Computed values

Electrons in CuPt2S4 (space group P2/m) was studied in r2SCAN with spin–orbit coupling (remark: The undoped crystal's own electrons and holes change the coefficient by 10 μV/K or more up to 10¹⁹ per cm³ at 600 K and up to 10²⁰ at 900 K, and the second set's often at heavier doping and lower temperature too. Those values hang on the gap, and on giving electrons and holes the same relaxation time. r2SCAN usually makes a gap too narrow. HSE06 gives these bands a gap of 0.98 eV), where its peak thermoelectric power factor per relaxation time at 300 K for a thermopower magnitude of 100 μV/K or more equals 14 ×10¹⁰ W/(m K² s). Within r2SCAN with spin–orbit coupling, Zr2Pt2InSb (space group #122) (remark: The undoped crystal's own electrons and holes change the coefficient by 10 μV/K or more up to 10¹⁹ per cm³ at 900 K, and the second set's often at heavier doping and lower temperature too. Those values hang on the gap, and on giving electrons and holes the same relaxation time. HSE06 gives these bands a gap of 1.16 eV) is found to have a Seebeck coefficient at zero doping and T = 600 K of -56 μV/K and a Seebeck coefficient at zero doping and T = 900 K of -105 μV/K. Within r²SCAN, delafossite AgRhO2 (space group R-3m) (remark: without LO-TO splitting) is found to have a highest phonon wavenumber at q = 0 (without LO–TO splitting) of 616 1/cm. Electrons as charge carriers in C6H6AgBF4N4 (space group #7) was studied in r2SCAN with spin–orbit coupling, where its peak relaxation-time-normalized power factor at 300 K equals 11 ×10¹⁰ W/(m K² s), its peak relaxation-time-normalized power factor at 600 K equals 17 ×10¹⁰ W/(m K² s) and its peak relaxation-time-normalized power factor at 900 K equals 19 ×10¹⁰ W/(m K² s).